MgNi2As2 [C2/m, no. 12] by DFT (r2SCAN) → volume 15 Å³/atom
Y3GaC [Imma, no. 74] by DFT (r2SCAN) → colour CIELAB (L*) 72, colour CIELAB (a*) 6, colour CIELAB (b*) -5, colour CIELAB (C*) 8
Ag2PdF7 [C2/c, no. 15] by DFT (r2SCAN) → electron mass (at 6° from c) 2.2 m_e, electron mass (along b) 9.2 m_e, electron mass (at 6° from the normal to the bc plane) 14 m_e
TaFe2Rh [P4/mmm, no. 123] by DFT (r2SCAN) → interband ε2 (3 eV) 26, interband ε2 (5 eV) 10
LaRuSiN [P4/nmm, no. 129], Ru-99 Mossbauer data by DFT (r2SCAN) → isomer shift against Ru metal (Ru) -0.17 mm/s, quadrupole coupling (Ru) 0.94 mm/s, field gradient Vzz (Ru) 12.2 ×10²¹ V/m², field gradient's asymmetry (Ru) 0.00
Sr2Pt8As [Amm2, no. 38] by DFT (r2SCAN) → reflectance (450 nm) 55 %, reflectance (550 nm) 60 %, reflectance (633 nm) 63 %, reflectance (650 nm) 63 %
Ba8Au2Zn [P1, no. 1] by DFT (r2SCAN) → nearest neighbours (Ba–Au) 3.22 Å, nearest neighbours (Ba–Zn) 3.31 Å
HfFe5 [F-43m, no. 216] by DFT (r2SCAN) → formation energy -0.1 eV/atom
C26H18I2N2Pd [P-1, no. 2] by r²SCAN+rVV10 → energy above hull 184 meV/atom, cohesive energy 5.30 eV/atom, density 2.15 g/cm³, formation energy with spin-orbit coupling -0.003 eV/atom
AgNpBr6 [C2/m, no. 12] by r²SCAN+rVV10 → other spins edge below the valence band top 0.01 eV, other spins edge above the conduction band bottom 1.69 eV
Ba4SrSn3O12 [Im-3m, no. 229] by DFT (r2SCAN) → field gradient's asymmetry (Sn) 0.00
La2RhPdZn [P21/m, no. 11] by DFT (r2SCAN) → mean Bader basin volume (La) 23.6 Å³, mean Bader basin volume (Rh) 23.4 Å³, mean Bader basin volume (Pd) 28.1 Å³, mean Bader basin volume (Zn) 17.1 Å³
Zr3CoAl3Si2 [P-62m, no. 189] by DFT (r2SCAN) → resistivity times mean free path along worst axis 23.7 ×10⁻¹⁶ Ω m², spin polarisation of current -20 %
Mg2Rh2Ga [P4/mbm, no. 127] by DFT (r2SCAN) → mean Bader charge (Mg) 1.57 e, mean Bader charge (Rh) -1.63 e, mean Bader charge (Ga) 0.12 e
C11H16N3O8P [P-1] by hybrid DFT (HSE06) → calculated band gap 3.0 eV
GeO2 [Cc, no. 9] by DFT (r2SCAN) → electron mass (at 14° from [10−1]) 0.47 m_e, electron mass (at 14° from [101]) 0.49 m_e, electron mass (along b) 0.51 m_e
Sb4AsTe7 [P-3m1] by r²SCAN+rVV10 → states at the Fermi level 0.41 per eV per atom
RhTi2S4 [C2/m, no. 12] by DFT (r2SCAN) → mean Bader basin volume (Rh) 14.3 Å³, mean Bader basin volume (Ti) 9.1 Å³, mean Bader basin volume (S) 20.8 Å³
MnPd6Cu5 [Cmmm] by DFT (r2SCAN) → mean Bader basin volume (Mn) 10.4 Å³, mean Bader basin volume (Pd) 16.0 Å³, mean Bader basin volume (Cu) 11.1 Å³
K2CuAuCl6 [I4/mmm, no. 139] by r²SCAN+rVV10 → formation energy -1.3 eV/atom
Ti2AgAu [P4mm, no. 99] by DFT (r2SCAN) → mean Bader charge (Ti) 0.88 e, mean Bader charge (Ag) -0.64 e, mean Bader charge (Au) -1.12 e
Ba3PaO6 [R-3] by DFT (r2SCAN) → net magnetic moment 0.1 μB/atom
La5Pd2Al3 [Cmcm, no. 63] by DFT (r2SCAN) → states at the Fermi level per eV per atom of its element (La 5d) 0.90, states at the Fermi level per eV per atom of its element (La 4f) 0.094, states at the Fermi level per eV per atom of its element (Pd 4d) 0.19, states at the Fermi level per eV per atom of its element (Al 3p) 0.51
CsLiLaCl5 [C2/c, no. 15] by r²SCAN+rVV10 shifted to the HSE06 gap → refractive index at 589 nm (at 16° from c) 1.63, refractive index at 589 nm (at 36° from a) 1.65, refractive index at 589 nm (along b) 1.66
Hg2RhF8 [P-1, no. 2] by DFT (r2SCAN) → calculated band gap 0.6 eV
NaBeVS3 [Cmcm, no. 63] by r²SCAN shifted to the HSE06 gap → refractive index at long wavelengths 2.52, electronic permittivity 6.33, refractive index at 589 nm 2.80, birefringence at long wavelengths 0.581, birefringence at 589 nm 1.147, onset of direct absorption at 1 per μm 1.81 eV
KAcPdO3 [C2/m, no. 12] by DFT (r2SCAN) → electrons per atom (filled shells, K 3p) 5.9, band centre from the valence band top (filled shells, K 3p) -13.27 eV, electrons per atom (filled shells, Pd 4d) 8.5, band centre from the valence band top (filled shells, Pd 4d) -2.52 eV, electrons per atom (filled shells, Ac 6d) 1.1, band centre from the valence band top (filled shells, Ac 6d) -3.09 eV
Ba2Pt6SnAs [C2/m, no. 12] by DFT (r2SCAN) → unscreened plasma energy of free electrons 3.29 eV, least unscreened plasma energy over polarisations 2.51 eV, lowest plasmon 11.41 eV, sunlight absorbed by an opaque piece 45 %, daylight through a 10 nm film 24 %, width of hyperbolic range 0.00 eV
Mg3Mn3O4(BO3)2 [P1, no. 1] by r²SCAN+U shifted to the HSE06 gap → refractive index at 589 nm (at 27° from a) 1.95, refractive index at 589 nm (at 42° from c) 2.07, refractive index at 589 nm (at 49° from c) 2.21
GdRh2B2C [I4/mmm] by DFT (r2SCAN) → resistivity times mean free path along worst axis 16.5 ×10⁻¹⁶ Ω m², spin polarisation of current 6 %
CuIrS2 [P21/m, no. 11] by DFT (r2SCAN) → distance to the next valence band 0.15 eV
CaAgCrF6 [P-31c, no. 163] by r²SCAN+U → elastic constant (C11) 105 GPa, elastic constant (C12) 70.2 GPa, elastic constant (C13) 37.3 GPa, elastic constant (C33) 37.1 GPa, elastic constant (C44) 14.0 GPa, elastic constant (C15) 3.8 GPa